Simulation summary

Hf6Nb6Sn3Si [R-3] by BEEF-vdW (remark: doubtful: it includes the strain energy of another functional's geometry) -> energy of mixing from Hf3Nb3Si2 and Hf3Nb3Sn2 in the R-3 structure -5.724 meV/atom